r2SCAN+rVV10 predicts that HfZrSSe₂Te (space group P1) (remark: doubtful: it includes the strain energy of another functional's geometry) has a mixing energy relative to Zr₂SSe₂Te and Hf₂SSe₂Te in the Pm structure of 0.341 meV per atom. PET-OMat-S (machine-learned potential) gives HfZr₃S₂Se₄Te₂ (space group Cm) (remark: doubtful: it includes the strain energy of another functional's geometry) a mixing energy relative to Zr₂SSe₂Te and Hf₂SSe₂Te in the Pm structure of 1.141 meV per atom.